DFT results

anatase cell of 12 TiO$_{2}$ units in which barium replaces 1 of the titanium atoms and 1 oxygen atom is missing, space group P1, lowest-energy configuration sampled, fully relaxed at zero pressure, a ≤ b in the parent anatase frame, single domain, strain held fixed, 0 K
functional: LDA
remark: the same calculation in r2SCAN+rVV10 missed its lab check; the anatase cell is partly reconstructed; the cell is polar, so this may be a frozen ferroelectric's response
effective k value along b over ±1 MV/cm: 40.7
polarization change ΔP along b under a field of 1 MV/cm applied in the stiffer sense: 3.46 μC/cm²
volumetric capacitive energy density at 1 MV cm⁻¹ along b, for the field sign giving the smaller induced polarization: 1.72 J/cm³
ΔP$_{b}$ from 0 to 1 MV/cm (E ∥ b, softer sense): 3.57 μC/cm²
ESD at 1 MV/cm along b (softer bias polarity): 1.79 J/cm³

rock-salt MgO with 1 Be for Mg in 16 formula units, (111) film clamped to the lattice of VN, space group Cm, pseudocubic axes a ≤ b ≤ c, single domain at 0 K and fixed strain
functional: LDA
remark: not checked against measurements; r2SCAN+rVV10 misses the rise in permittivity seen in real (Be,Mg)O films
large-signal ε$_{r}$ (E ⊥ film plane, ±1 MV/cm): 10.2
change in out-of-plane polarization from 0 to 1 MV/cm, for the stiffer sign of the field: 0.81 μC/cm²
stored energy density U (E = 1 MV/cm, out of plane, stiffer polarity): 0.41 J/cm³

perovskite PbTiO3, (001) film at +3% biaxial strain, space group Pmc21, pseudocubic axes a ≤ b, single domain at 0 K and fixed strain
functional: r²SCAN+rVV10 with PBEsol's Born charges and ε∞
remark: this method missed its lab check; functionals give different space groups; the cell is polar, so this may be a frozen ferroelectric's response
large-signal ε$_{r}$ (E ⊥ film plane, ±1 MV/cm): 90.9
out-of-plane induced polarization at 1 MV/cm: 7.96 μC/cm²
out-of-plane W$_{st}$ at 1 MV/cm: 3.98 J/cm³

TiO$_{2}$:Ca,H (rutile, 1 Ca_Ti + 2 H_i in 16 f.u.), lowest-energy configuration found, relaxed to zero stress, space group P1, ideal rutile axes with a ≤ b, single domain at 0 K and constant strain
functional: LDA
remark: the same calculation in r2SCAN+rVV10 missed its lab check; the rutile cell can't hold a distortion that may lower it; undoped rutile TiO2 comes out much too soft
large-signal permittivity along c over ±1 MV/cm: 139
ΔP$_{c}$ at 1 MV/cm (E ∥ c, stiffer sense): 11.73 μC/cm²
charged energy density at 1 MV/cm along c, in the less polarisable sense: 5.74 J/cm³
P$_{ind}$ (1 MV/cm, c axis, softer polarity): 12.68 μC/cm²
electrostatic energy density stored under a field of 1 MV/cm applied in the softer sense of the c axis: 6.35 J/cm³

anatase TiO2 with 1 Hf for Ti in 8 formula units, (101) film at -2% biaxial strain, space group Cm, the ideal anatase cell's axes, single domain at 0 K and fixed strain
functional: GGA-PBEsol
remark: the same calculation in r2SCAN+rVV10 missed its lab check; the cell is polar, so this may be a frozen ferroelectric's response
large-signal ε$_{r}$ (E ⊥ film plane, ±1 MV/cm): 78.5
change in out-of-plane polarization from 0 to 1 MV/cm, for the stiffer sign of the field: 5.86 μC/cm²
stored energy density U (E = 1 MV/cm, out of plane, stiffer polarity): 2.81 J/cm³

rutile TiO2 with 1 Y for Ti and 1 interstitial H in 8 formula units, lowest arrangement found, stress-free, space group P1, the ideal rutile cell's axes a ≤ b, single domain at 0 K and fixed strain
functional: GGA-PBEsol
remark: the same calculation in r2SCAN+rVV10 missed its lab check; the cell is polar, so this may be a frozen ferroelectric's response; undoped rutile TiO2 comes out much too soft
large-signal permittivity along c over ±1 MV/cm: 76.7
ΔP$_{c}$ at 1 MV/cm (E ∥ c, stiffer sense): 6.49 μC/cm²
charged energy density at 1 MV/cm along c, in the less polarisable sense: 3.20 J/cm³
P$_{ind}$ (1 MV/cm, c axis, softer polarity): 6.91 μC/cm²
electrostatic energy density stored under a field of 1 MV/cm applied in the softer sense of the c axis: 3.48 J/cm³

Hf-doped BaTiO$_{3}$ perovskite (7 Hf replacing Ti per 8 f.u.), one quasi-random cell, stress-free, space group Pm-3m, pseudocubic axes a ≤ b ≤ c, single domain at 0 K and fixed strain
functional: r²SCAN+rVV10 with PBEsol's Born charges and ε∞
remark: not checked against measurements
large-signal permittivity along c over ±1 MV/cm: 67.6
induced polarisation along the c axis at 1 MV/cm: 5.90 μC/cm²
c-axis energy storage density (ESD) at 1 MV/cm: 2.46 J/cm³

rutile TiO$_{2}$ with 2 Al_Ti and 1 V_O per 16-f.u. cell, lowest-energy ordering sampled, (101) thin film, biaxial misfit strain of +1%, P1 structure, undistorted rutile axes, clamped single domain at 0 K
functional: GGA-PBEsol
remark: the same calculation in r2SCAN+rVV10 missed its lab check; the rutile cell can't hold a distortion that may lower it; for one orientation of the dopants; seems to include a switch that may be irreversible; the cell is polar, so this may be a frozen ferroelectric's response; undoped rutile TiO2 comes out much too soft
large-signal ε$_{r}$ (E ⊥ film plane, ±1 MV/cm): 243
change in out-of-plane polarization from 0 to 1 MV/cm, for the stiffer sign of the field: 9.24 μC/cm²
stored energy density U (E = 1 MV/cm, out of plane, stiffer polarity): 4.06 J/cm³

perovskite SrTiO3 with 1 Zn for Ti and 1 O vacancy in 4 formula units, lowest arrangement found, stress-free, space group Cm, pseudocubic axes a ≤ b ≤ c, single domain at 0 K and fixed strain
functional: r²SCAN+rVV10 with PBEsol's Born charges and ε∞
remark: this method missed its lab check; the cell is polar, so this may be a frozen ferroelectric's response; its symmetry isn't settled; omits the quantum motion that keeps real SrTiO3 non-polar
effective k value along b over ±1 MV/cm: 126
induced polarisation along the b axis at 1 MV/cm: 11.04 μC/cm²
energy stored per unit volume in a 1 MV/cm field parallel to b: 4.49 J/cm³

perovskite-type SrTiO$_{3}$, (111) film at +2% biaxial strain, space group Cc, pseudocubic axes a ≤ b ≤ c, single domain at 0 K and fixed strain
functional: r²SCAN+rVV10 with PBEsol's Born charges and ε∞
remark: this method missed its lab check; functionals give different space groups; seems to include a switch that may be irreversible; the cell is polar, so this may be a frozen ferroelectric's response; omits the quantum motion that keeps real SrTiO3 non-polar
large-signal ε$_{r}$ (E ⊥ film plane, ±1 MV/cm): 187
change in out-of-plane polarization from 0 to 1 MV/cm, for the stiffer sign of the field: 9.95 μC/cm²
stored energy density U (E = 1 MV/cm, out of plane, stiffer polarity): 5.38 J/cm³

16-formula-unit anatase TiO$_{2}$ cell containing 1 substitutional Sr_Ti and 2 interstitial H_i, space group C2, lowest-energy configuration sampled, fully relaxed at zero pressure, a ≤ b in the parent anatase frame, single domain, strain held fixed, 0 K
functional: GGA-PBEsol
remark: the same calculation in r2SCAN+rVV10 missed its lab check
effective k value along b over ±1 MV/cm: 45.7
polarization change ΔP along b under a field of 1 MV/cm applied in the stiffer sense: 3.96 μC/cm²
volumetric capacitive energy density at 1 MV cm⁻¹ along b, for the field sign giving the smaller induced polarization: 1.97 J/cm³
ΔP$_{b}$ from 0 to 1 MV/cm (E ∥ b, softer sense): 3.97 μC/cm²
ESD at 1 MV/cm along b (softer bias polarity): 1.98 J/cm³

La/Al co-doped SrTiO$_{3}$ perovskite (1 La replacing Sr and 1 Al replacing Ti per 4 f.u.), lowest arrangement found, (001) film clamped to the lattice of SrVO3, space group P2, pseudocubic axes a ≤ b, single domain at 0 K and fixed strain
functional: r²SCAN+rVV10 with PBEsol's Born charges and ε∞
remark: this method missed its lab check; for one orientation of the dopants; omits the quantum motion that keeps real SrTiO3 non-polar
large-signal ε$_{r}$ (E ⊥ film plane, ±1 MV/cm): 68.5
change in out-of-plane polarization from 0 to 1 MV/cm, for the stiffer sign of the field: 5.95 μC/cm²
stored energy density U (E = 1 MV/cm, out of plane, stiffer polarity): 2.90 J/cm³